First-principles data

formula & symmetry & system & method & refractive index n at 589 nm (below the direct band gap) & Δn at 589 nm (for hν < direct E$_g$) \\
\hline
ilmenite-type LiNbO3 & R-3 & gap: HSE06, wavelength: 589, thickness: 500 & r2SCAN with independent particles and HSE06's gap, at 589 nm & 2.11 & 0.262 \\
strontium zincate & Pnma & gap: HSE06, wavelength: 589, thickness: 500 & r2SCAN with independent particles and HSE06's gap, at 589 nm & 1.94 & 0.043 \\
tetraboron carbide & Cm & gap: HSE06, wavelength: 589, thickness: 500 & r2SCAN with independent particles and HSE06's gap, at 589 nm & 2.66 & 0.056 \\
HfBa$_2$S$_4$ & I4/mmm & gap: G0W0, wavelength: 589, thickness: 500 & r2SCAN with independent particles and G0W0's gap, at 589 nm & 2.55 & 0.071 \\
GaCsS$_2$-mC16 & C2/c & gap: HSE06, wavelength: 589, thickness: 500 & r2SCAN with independent particles and HSE06's gap, at 589 nm & 2.01 & 0.121 \\
normal spinel cobalt gallate & - & gap: HSE06, wavelength: 589, thickness: 500 & r2SCAN with independent particles and HSE06's gap, at 589 nm & 1.93 & 0.000 \\
InO(OH) & Pmn21 & gap: HSE06, wavelength: 589, thickness: 500 & r2SCAN with independent particles and HSE06's gap, at 589 nm & 1.92 & 0.017 \\
ordered Mg$_{0.5}$Zn$_{0.5}$O & P3m1 & gap: HSE06, wavelength: 589, thickness: 500 & r2SCAN with independent particles and HSE06's gap, at 589 nm & 1.81 & 0.002 \\